Compound  Symmetry  Case  Functional  Remark  Calculated band-gap energy [eV]  observed
altaite (lead monotelluride)  -  r2SCAN+rVV10 optimized structure  G0W0@r2SCAN  -  1.25  band gap = 0.32 eV (rock salt, 300 K)
tetragonal lithium yttrium tetrafluoride  -  -  B3LYP  -  10.41  optical gap = 10.5 eV (host band transition energy)
rock-salt lanthanum mononitride  -  -  revPBE  -  0.08  -
Nd2Ti2O7  P21  -  PBE0  4f levels left out  5.38  -